| Compound | System | Functional | Remark | Portion of the band attributable to the stated motion [%] |
|---|---|---|---|---|
| α-cristobalite SiO2(101) with 4.9 Si-CH3 per nm² | band of the Si-C stretch of CH3 bonded to Si (mixed with the motion of the slab's own bonds; 8 modes per cell), simulation cell of 1.6 nm² | r²SCAN+rVV10 | less sure, as it couples to atoms that were held | 74 |